First-principles data

V2MoO8 (Cmm2) (-2% biaxial strain in the (001) plane) was studied in r2SCAN (remark: doubtful: two programs disagree under PBEsol), where its calculated min. direct gap equals 1.868 eV.
monoclinic Cu₂Na₂S₄Zr (C2/m) was studied in HSE06, where its calculated min. direct gap equals 0.844 eV.
Within B3LYP, tetragonal Al₂InNP₂ (I-4m2) is found to have a calculated min. direct gap of 1.549 eV.
Within rev-vdW-DF2, 1T-hafnium(IV) sulfide (uniaxial [1-100] strain of +3.6%, laterally clamped) is found to have a calculated min. direct gap of 1.644 eV.